Calculated properties

With PBEsol, we obtain for Ni3Si (space group Pm-3m) a lowest optical phonon at the zone centre (negative if imaginary) of 209.3 cm⁻¹.